DFT results

Formula, Space group, Method, Net moment [μB per atom]
Be1 Cr4 Ga1 Si2, "I4/mcm, no. 140", r2SCAN meta-GGA, 0.00
Ag2 La3 Mg3 Zn1, "P6̄2m, no. 189", DFT (PBE), 0.00
KNaCr2Te4, Imma, r2SCAN meta-GGA, 0.75
Bi2HfO4Se, P4/nbm, r2SCAN+rVV10, 0.00